Simulation summary

Q: What does r2SCAN give for RuMo2Se4 (space group P-1)?
A: The electron effective mass for density of states calculations is 1.01 m_e, the minimum directional electron effective mass is 0.37 m_e, the m*_e along the heaviest axis is 3.55 m_e, the vertical energy gap from the conduction band edge to the next band up is 0.54 eV, the m*_DOS,h is 1.38 m_e and the effective hole mass m_h* along the direction of smallest mass is 0.57 m_e.

Task: estimate the r2SCAN result for MoBeB (space group P-6m2).
Answer: r2SCAN square-wire resistivity ρ (w = 8 nm, T = 300 K) 14.8 uOhm cm

Q: What does r2SCAN give for the (113) surface plane of SrMg6Cd2 (space group P4/mmm)?
A: The electron work function is 3.53 eV.

Q: What does r2SCAN give for K8Hf4Te3F18 (space group P63/m)?
A: The theoretical band-gap energy is 0.54 eV.

Task: estimate the r2SCAN+rVV10 result for LaLuSe3 (space group Cmcm) (temperature: 300).
Answer: lattice thermal conductivity along the most conductive direction at room temperature (BTE, r2SCAN) 3.42 W/(m·K), direction-averaged phonon thermal conductivity of the isotopically pure crystal at room temperature from the Boltzmann transport equation with r2SCAN 2.49 W/(m·K), Γ_4ph/Γ_total of heat-carrying phonons at room temperature (r2SCAN, BTE) 8 % and thermal-conductivity-weighted median phonon mean free path at room temperature from r2SCAN BTE calculations 15.6 nm

Q: What does HSE06 give for Ca3SnSe4 (space group Pm-3m)?
A: The theoretical minimum vertical gap between the valence and conduction bands is 0.32 eV.

Task: estimate the r2SCAN result for Y2O2S (space group P6_3/mmc).
Answer: electronic dielectric constant 4.73, lowest Γ-point optical vibrational wavenumber 73 1/cm and highest zone-centre vibrational frequency including the LO shift 565 1/cm

Q: What does r2SCAN+rVV10 give for K5Ti3O6F5 (space group P2_1)?
A: The ρ is 3.34 g cm⁻³, the energy relative to competing phases is 41 meV/atom and the atomization energy per atom is 5.29 eV atom⁻¹.